Calculated properties

[r²SCAN] Hf3TiN (space group C2/m): formation enthalpy = -0.8 eV per atom
[r2SCAN+rVV10] C₃HBN (space group P3̄m1): formation enthalpy = -0.5 eV per atom
[r2SCAN+rVV10] La2FeTe4 (space group P-1): formation enthalpy = -1.3 eV per atom
[r2SCAN+U] Cu₂VO₅ (space group Pnnm): formation enthalpy = -1.3 eV per atom
[r²SCAN] ZrTi₂Co (space group Cmcm): formation enthalpy = -0.1 eV per atom
[r²SCAN] spinel zinc indate: formation enthalpy = -1.8 eV per atom
[r²SCAN] VS (vanadium monosulfide) (space group Pmmn): formation enthalpy = -1.2 eV per atom [expt.: VS (phase not stated): formation enthalpy -45 kcal/mol (298 K)]
[r²SCAN] ordered Cs₂Te₀.₂₅Se₀.₇₅ (space group I4/mmm): formation enthalpy = -1.3 eV per atom
[r²SCAN] V₂NiCu (space group Ama2): formation enthalpy = 0.0 eV per atom
[r2SCAN+rVV10] LaSbTe₃ (space group Ama2): formation enthalpy = -1.0 eV per atom
[r²SCAN] Cu₃ZrO₅ (space group P1̄): formation enthalpy = -1.7 eV per atom
[r²SCAN] Sc₅MgSi (space group P2/m): formation enthalpy = -0.3 eV per atom
[HSE06] Be₄Ni₃Al₅O₁₆ (space group P1̄): formation enthalpy = -2.5 eV per atom
[r2SCAN+U] Lu₂NiO₅ (space group Cmcm): formation enthalpy = -2.6 eV per atom
[r2SCAN+rVV10] CoBr₂ (cobalt(II) bromide) (space group P3̄m1): formation enthalpy = -0.6 eV per atom [expt.: formation enthalpy -55 kcal/mol (298 K)]
[r2SCAN+rVV10] BiGeRuO₇ (space group P1̄): formation enthalpy = -1.2 eV per atom
[r2SCAN+U] Co₂Fe₆V₃O₁₆(PO₄) (space group C2): formation enthalpy = -1.9 eV per atom
[r2SCAN+U] CaNiO₂ (space group Fd3̄m): formation enthalpy = -2.2 eV per atom
[r²SCAN] BaLa₂Ga₂As₄ (space group C2/c): formation enthalpy = -1.2 eV per atom
[r2SCAN+rVV10] PtSiSb₂ (space group P3₁): formation enthalpy = -0.3 eV per atom
[optB86b-vdW] TiTl₂ (space group C2/m): formation enthalpy = 0.3 eV per atom
[r²SCAN] LaYCrO₆ (space group Cc): formation enthalpy = -3.0 eV per atom
[r2SCAN+rVV10] BiMoO₄ (space group I4̄m2): formation enthalpy = -1.7 eV per atom
[r2SCAN+U] Cu₂MoO₅ (space group P1̄): formation enthalpy = -1.3 eV per atom